{"formula": "CuAu-I ordered In0.5Ga0.5As", "case": "V_{As}–S_{As} pair, alternating In and Ga (001) planes (real alloy largely random), charge state 0", "xc": "r²SCAN", "Bader charge of one As atom 5.1 Å from the defect center [e]": -0.70, "Bader charge of one As atom 5.3 Å from the defect center [e]": -0.69, "Bader charge of one As atom 5.4 Å from the defect center [e]": -0.67, "Bader charge of one As atom 5.7 Å from the defect center [e]": -0.68}